vdW-DF-cx gives a sheet of MoSSe (remark: doubtful) an electron affinity of 3.75 eV.
PBE gives Cr$_{4}$O$_{5}$ in Cmcm, No. 63 a formation energy of -1.56 eV per atom.
vdW-DF-cx gives MnZnO2 in P-6m2 (remark: not the ground state) a density of states within about 0.2 eV of the Fermi level of 0.149 states/eV per atom, a spin polarisation near the Fermi level of 80.49 % and a largest spin moment on one atom of 4.503 μB.
PBE gives Cu$_{2}$TlS$_{2}$ in I4/mmm, No. 139 a density of states within about 0.2 eV of the Fermi level of 0.611 states/eV per atom, a Drude plasma energy (mean over directions) of 2.789 eV, a Drude plasma energy (in the basal plane) of 3.173 eV, a Drude plasma energy (along c) of 1.792 eV, a resistivity times mean free path, ρλ (mean over directions) of 21.52 10⁻¹⁶ Ω m² and a resistivity times mean free path, ρλ (in the basal plane) of 16.59 10⁻¹⁶ Ω m².
revTPSS predicts that TaGe$_{2}$Sb in R3m, No. 160 has a calculated band gap of 0.00 eV.
r2SCAN+D3(BJ) predicts that Al$_{2}$PAs in P3m1, No. 156 (+3.6% biaxial (0001) strain at constant perpendicular cell length) has an energy relative to the unstrained cell of 34.24 meV/atom and a mean in-plane stress, positive in tension of 6.576 GPa.
PBEsol predicts that Bi$_{4}$TeSe in P$\bar{3}$m1, No. 164 has a lattice constant a of 4.253 Å, a lattice constant c of 24.27 Å, a density of 9.109 g/cm³ and a mean distance to the nearest neighbour of 3.049 Å.
LDA predicts that Li$_{2}$NiH$_{4}$ in I4/mmm, No. 139 has a volume of 7.7 Å³ per atom.
GW (G0W0@PBE) gives Al$_{3}$P$_{2}$As in P3m1, No. 156 (-0.75% strain applied along the [0001] axis) a calculated smallest direct gap of 3.108 eV.
PBE predicts that C15 yttrium dialuminide (+1% isotropic strain within the (001) plane) has a lowest optical phonon at the zone centre (negative if imaginary) of 150.6 cm⁻¹.
WC predicts that RuIr in R$\bar{3}$m, No. 166 has a density of states within about 0.2 eV of the Fermi level of 0.906 states/eV per atom and a mean Fermi velocity of 6.982 10⁵ m/s.
PBEsol gives W$_{8}$CoCuSi$_{2}$ in P422, No. 89 a formation energy of -0.05 eV per atom.
PBEsol predicts that FeCo in R$\bar{3}$m, No. 166 (in the FePd lattice) has a mean distance to the nearest neighbour of 2.640 Å and a mean distance from the Co site to its 12 nearest neighbours of 2.656 Å.
PBEsol gives cadmium(II) fluoride in P4$_{2}$/mnm, No. 136 (+2.4% isotropic strain within the (001) plane) (remark: doubtful) a hole mass (harmonic mean over directions) of 2.410 m_e.
PBEsol gives LaBiFe$_{2}$O$_{6}$ in R32, No. 155 (-2.4% isotropic strain within the (0001) plane) a volume of 10.9 Å³ per atom.
PBEsol gives Ag$_{11}$CuSn$_{4}$ in Fmm2, No. 42 (+3% isotropic strain within the (010) plane) a density of states within about 0.4 eV of the Fermi level of 0.263 states/eV per atom.
LDA predicts that hcp tantalum metal in P6$_{3}$/mmc, No. 194 has a density of states within about 0.2 eV of the Fermi level of 1.185 states/eV per atom and a mean Fermi velocity of 5.471 10⁵ m/s.
HSE06 gives magnesium hafnate in R3c, No. 161 a calculated band gap of 6.93 eV.
PBE gives Sn$_{3}$GeO$_{8}$ in Cmmm, No. 65 a longest distance from Sn to its first shell of neighbours of 2.103 Å.
PBEsol gives Ta3VO10 in Pm a density of 6.696 g/cm³, a mean distance to the nearest neighbour of 1.859 Å, a lattice constant a of 3.879 Å, a lattice constant b of 3.790 Å, a lattice constant c of 12.72 Å and a β of the conventional cell of 90.23 °.
GFN1-xTB (tight binding) gives HfTi$_{3}$O$_{8}$ in Pm, No. 6 (+1% isotropic strain within the (001) plane) (remark: doubtful: it relaxed to a cell whose proportions differ from the given one's by over 8%) an electron effective mass of 2.58 electron masses.
PET-OMAD-S (machine-learned potential) predicts that SrCu$_{2}$PbSe$_{4}$ in Ama2, No. 40 has a bulk modulus of 39 GPa.
LDA predicts that Co2AlO4 in Fd-3m has a magnetic moment of 0.99 μB per atom.
r2SCAN predicts that CoZrTa$_{2}$O$_{8}$ in P2, No. 3 has a magnetic moment of 0.25 μB per atom.